Calculated properties

## Hf2Ta2V3C7 (space group R-3m)
PET-OMat-S (machine-learned potential) results
elastic constant C44: 190.0 GPa
Poisson's ratio (Hill average): 0.230